Simulation summary

* Si2=N• dangling bond near the Si3N4/polar GaN interfaces, 3.3 Å deep in a-Si3N4 on Ga-face GaN (0001), interface 1: HSE (remark: one site in one model; the glass itself may hold the carrier; the defect moves or rebonds away from this site; this method missed its lab check) energy of the 0/-1 transition level relative to the valence-band edge of GaN 0.70 eV, depth of the (0/-1) level below the GaN conduction band minimum 2.51 eV, (0/-1) charge transition level above the VBM of amorphous Si3N4 0.26 eV, energy from the 0/-1 transition level up to the amorphous Si3N4 CBM 4.18 eV
* an N vacancy near the interface of Al2O3 on GaN(0001), 6.1 Å into the GaN from interface 2, the N face, (000-1), of GaN against Al2O3, at a site bonded to 4 Ga: HISS (remark: one site in one model; a metastable level in HSE06; not converged with the cell's size; the same calculation in HSE06 missed its lab check) energy of the +3/+2 transition level relative to the valence-band edge of GaN 1.20 eV
* interstitial H near the pseudomorphic Al0.25Ga0.75N/GaN(0001) interface, in GaN, 5.3 Å from the Ga-face GaN(0001)/Al0.25Ga0.75N interface (no. 1), bonded to 1 N for q = +1 and 3 Ga for q = -1: HSE (remark: one site in one model; this method missed its lab check) energy of the +1/-1 transition level relative to the valence-band edge of GaN 2.87 eV, depth of the (+1/-1) level below the GaN conduction band minimum 0.34 eV, energy of the +1/-1 transition level relative to the valence-band edge of Al0.25Ga0.75N 3.13 eV, depth of the (+1/-1) level below the Al0.25Ga0.75N conduction band minimum 0.58 eV
* Ga vacancy near the pseudomorphic Al0.5Ga0.5N/GaN(0001) interface, 6.0-Å depth in Al0.5Ga0.5N relative to interface 2, where Al0.5Ga0.5N meets the (000-1) N-face of GaN, 4 bonds to N: HISS (remark: one site in one model; the same calculation in HSE06 missed its lab check) energy of the 0/-1 transition level relative to the valence-band edge of GaN 1.46 eV, energy of the -1/-2 transition level relative to the valence-band edge of GaN 1.99 eV
* N dangling bond (backed by three Ga) near the interface of SiO2 on the polar faces of GaN, 1.0 Å into the GaN from its (000-1) nitrogen-face interface with SiO2 (interface 2): TASK (remark: one site in one model; the same calculation in HSE06 failed its lab check on Si and SiC) energy of the 0/-1 transition level relative to the valence-band edge of GaN 1.19 eV